DFT-r2SCAN predicts that NP3Sc4 in Pm-3m (remark: doubtful: the cell and its end members may not have kept one structure) has an energy of mixing from ScN and ScP in the Fm-3m structure of 280.9 meV/atom.